First-principles data

compound & space group & case & method & remark & result \\
\hline
LaPtGa3 intermetallic & I4mm, #107 & (100) surface plane, t_film = 6.5 Å & HSE06 hybrid DFT & - & average DOS within approximately ±0.2 eV of the Fermi level 0.500 states/eV per atom \\
Ta4Rh5 intermetallic & - & film, in (100) orientation,, ~8 Å slab cut parallel to {110} of the cubic parent structure, with Ru occupying the outermost Rh sites & r2SCAN meta-GGA & - & average DOS within approximately ±0.2 eV of the Fermi level 0.793 states/eV per atom \\
Zr2CoGa intermetallic & P21/m, #11 & (110) surface plane, t_film = 9.1 Å & r2SCAN meta-GGA & - & average DOS within approximately ±0.2 eV of the Fermi level 0.924 states/eV per atom \\
silver copper tin telluride AgCuSnTe3 & P21/m, #11 & (010) surface plane, t_film = 8.6 Å & r2SCAN meta-GGA & doubtful & average DOS within approximately ±0.2 eV of the Fermi level 0.389 states/eV per atom \\
iridium palladium silicide IrPdSi2 & P21/m, #11 & (010) surface plane, t_film = 7.0 Å & DFT-LDA & - & average DOS within approximately ±0.2 eV of the Fermi level 0.484 states/eV per atom \\
Nb2RuAl3 intermetallic & P63/mmc, #194 & (10-10) surface plane, t_film = 13.4 Å & DFT (PBEsol) & - & average DOS within approximately ±0.2 eV of the Fermi level 0.663 states/eV per atom \\
La3Pt2NiZnSn2 & Amm2 & (010) surface, 19.4 Å film & r2SCAN meta-GGA & - & average DOS within approximately ±0.2 eV of the Fermi level 0.627 states/eV per atom \\
Fe2Ga2S5 & P63/mmc & sheet, 2 layers & r²SCAN+rVV10 & not the ground state; doubtful: the cells may differ in a second way, such as a distortion that only some of them made, so their differences needn't come from the stated change & average DOS within approximately ±0.2 eV of the Fermi level 0.338 states/eV per atom \\
TbTl3 & Pm-3m & - & DFT (PBEsol) & not the ground state; doubtful: the average over energy may be far from the value at the Fermi level itself, and can even change the other way & average DOS within approximately ±0.2 eV of the Fermi level 2.156 states/eV per atom \\
YCuBC & P4/nmm & (100) surface, 7.1 Å film & r2SCAN meta-GGA & - & average DOS within approximately ±0.2 eV of the Fermi level 0.388 states/eV per atom \\
copper phosphide Cu5P2 & Ibam, #72 & (010) surface plane, t_film = 11.1 Å & r²SCAN+D3(BJ)-ATM & - & average DOS within approximately ±0.2 eV of the Fermi level 0.303 states/eV per atom \\
yttrium hafnium nitride YHf2N3 & P-3m1, #164 & (11-20) surface plane, t_film = 9.7 Å & DFT (PBEsol) & - & average DOS within approximately ±0.2 eV of the Fermi level 0.454 states/eV per atom \\
Sr3Ga4 intermetallic & Immm, #71 & - & r²SCAN+D3(BJ)-ATM & - & average DOS within approximately ±0.2 eV of the Fermi level 0.610 states/eV per atom \\
Pd & R-3m, #166 & - & r2SCAN meta-GGA & - & average DOS within approximately ±0.2 eV of the Fermi level 2.183 states/eV per atom; avg. Fermi velocity vF 2.376 10⁵ m/s \\
CaNi4Sn6 & I-42m & (001) surface, 14.0 Å film & r²SCAN+rVV10 & - & average DOS within approximately ±0.2 eV of the Fermi level 0.430 states/eV per atom \\
calcium ruthenium rhodium oxide Ca2RuRhO6 & C2/m, #12 & (110) surface plane, t_film = 5.9 Å & DFT (PBEsol) & - & average DOS within approximately ±0.2 eV of the Fermi level 0.401 states/eV per atom; spin polarization around the Fermi energy 31.90 %; highest spin magnetic moment among all atomic sites 0.695 μB \\